Calculated properties

Q: What does r2SCAN give for Ba$_{2}$WMoO$_{8}$ in I$\bar{4}$?
A: The maximum thickness-shear electromechanical coupling coefficient k² is 0.0 %, the maximum effective transverse piezoelectric coefficient e$_{31}$,f is 0.02 C m⁻² and the maximum piezoelectric energy-harvesting figure of merit (FOM) is 0 GPa.

Task: estimate the r2SCAN+U result for Mg$_{3}$MnO$_{2}$(BO$_{3}$)$_{2}$ in C2/m (T/K = 300).
Answer: κ$_{ph}$ 22 W/m-K, lattice contribution to thermal conductivity in the isotopically pure limit 23 W/m-K, lattice thermal conductivity of a polycrystal with 100 nm grains 14 W/m-K, lattice contribution to the thermal diffusivity 7.9 mm²/s, constant-volume volumetric heat capacity ρc_v 2.84 MJ/(m³ K) and heat-capacity-weighted anharmonic linewidth-to-frequency ratio in percent 0.86

Task: estimate the r2SCAN result for AgCuS in Pnma.
Answer: highest lattice vibrational frequency 347 cm^-1, average phonon frequency ⟨ω⟩ 148 cm^-1, Debye temperature θ$_{D}$ from the average phonon frequency 284 K, widest gap in the phonon density of states 46 cm^-1, energy of zero-point lattice vibrations 27.6 meV atom⁻¹ and constant-volume specific heat capacity at 298 K 0.346 J g⁻¹ K⁻¹

Task: estimate the r2SCAN result for CaIn in I4/mmm.
Answer: resistivity ρ$_{a}$ at room temperature 41 μΩ·cm and resistivity ρ$_{c}$ at room temperature 14 μΩ·cm

Q: What does r2SCAN give for La$_{3}$Ta$_{2}$N$_{5}$Se$_{2}$ in I4/mmm?
A: The nearest-neighbour Ta–N distance is 1.95 Å, the nearest-neighbour La–N distance is 2.68 Å and the nearest-neighbour Ta–Se distance is 2.89 Å.

Q: What does HSE06 + spin-orbit coupling give for valence-band holes in CaSeF$_{6}$ in R$\bar{3}$?
A: The S at carrier concentration 1e+18 cm⁻³ and T = 600 K is 796 uV/K, the S at carrier concentration 1e+19 cm⁻³ and T = 600 K is 598 uV/K, the S at carrier concentration 1e+20 cm⁻³ and T = 600 K is 400 uV/K and the S at carrier concentration 1e+21 cm⁻³ and T = 600 K is 205 uV/K.

Q: What does r2SCAN and HSE06 give for Mg$_{5}$MnS$_{6}$ in C2/m?
A: The static ε$_{r}$ is 15.9.

Task: estimate the r2SCAN result for TiSiO4 in F-43m (remark: has imaginary modes).
Answer: static ε$_{r}$ 4.7
As measured, Ti0.5Si0.5O2 (alloy) has a static permittivity of 23 (sol-gel film calcined at 600 C, 0.5 kHz to 13 MHz, approximate).

Task: estimate the r2SCAN result for Cu6GeWS8 in P63mc (at 300 K).
Answer: phonon frequency at which cumulative κ$_{lat}$ reaches 50% of the total 33 cm^-1 and phonon frequency at which cumulative κ$_{lat}$ reaches 90% of the total 52 cm^-1

Q: What does HSE06 + spin-orbit coupling give for valence-band holes in tetragonal CaCl$_{2}$?
A: The S at carrier concentration 1e+18 cm⁻³ and T = 300 K is 586 uV/K, the S at carrier concentration 1e+19 cm⁻³ and T = 300 K is 388 uV/K, the S at carrier concentration 1e+20 cm⁻³ and T = 300 K is 199 uV/K and the S at carrier concentration 1e+21 cm⁻³ and T = 300 K is 68 uV/K.

Q: What does r2SCAN give for ZrSe$_{2}$ in P2$_{1}$/m (T/K = 300)?
A: The median mean free path of heat-carrying phonons is 32 nm, the median speed of heat-carrying phonons is 2.3 km/s and the median τ$_{ph}$ (heat carriers) is 13 ps.

Task: estimate the HSE06 + spin-orbit coupling result for electrons in GeSe2 in Ibam.
Answer: S at carrier concentration 1e+18 cm⁻³ and T = 300 K -394 uV/K, S at carrier concentration 1e+19 cm⁻³ and T = 300 K -205 uV/K and S at carrier concentration 1e+20 cm⁻³ and T = 300 K -65 uV/K